Calculations on AlInSb₂ [I4̄2d] (temperature: 300, grain: 30) with r²SCAN+rVV10 yield a lattice thermal conductivity in its best direction at 300 K by the Boltzmann equation in r2SCAN of 14.99 W/(m K), a mean lattice thermal conductivity with one isotope of each element at 300 K by the Boltzmann equation in r2SCAN of 14.58 W/(m K), a share of the heat-carrying phonons' scattering that is by four-phonon collisions at 300 K by the Boltzmann equation in r2SCAN of 14.9 %, a free path beyond which half of the heat is carried at 300 K by the Boltzmann equation in r2SCAN of 599.0 nm, a lattice thermal conductivity along a at 300 K by the Boltzmann equation in r2SCAN of 14.99 W/(m K) and a lattice thermal conductivity along b at 300 K by the Boltzmann equation in r2SCAN of 14.99 W/(m K).
With r²SCAN+rVV10, we obtain for AlLiSi₃As₄ [Pmc2₁] (temperature: 300) a lattice thermal conductivity in its best direction at 300 K by the Boltzmann equation in r2SCAN of 13.11 W/(m K), a mean lattice thermal conductivity with one isotope of each element at 300 K by the Boltzmann equation in r2SCAN of 8.49 W/(m K), a share of the heat-carrying phonons' scattering that is by four-phonon collisions at 300 K by the Boltzmann equation in r2SCAN of 22.5 %, a free path beyond which half of the heat is carried at 300 K by the Boltzmann equation in r2SCAN of 54.8 nm, a lattice thermal conductivity along a at 300 K by the Boltzmann equation in r2SCAN of 13.11 W/(m K) and a lattice thermal conductivity along b at 300 K by the Boltzmann equation in r2SCAN of 11.12 W/(m K).